Calculated properties

alpha-quartz silica, Al_Si–B_Si center, charge -1, C1 symmetry, local vibrational mode: the only one, in a phonon gap / r2SCAN meta-GGA (remark: may lie within the host's longitudinal optical band) / share of the mode's kinetic energy (on the defect's B) 0.48 / share of the mode's kinetic energy (on a nearby Si, the higher in share of 2 such) 0.21 / share of the mode's kinetic energy (on an O 1.44 Å from the defect's B, the higher in share of 2 such) 0.07 / share of the mode's kinetic energy (on a nearby Si, the lower in share of 2 such) 0.07 / share of the mode's kinetic energy (on an O 1.44 Å from the defect's B, the lower in share of 2 such) 0.03 / angle of the motion from the c axis (for the defect's B) 68 degrees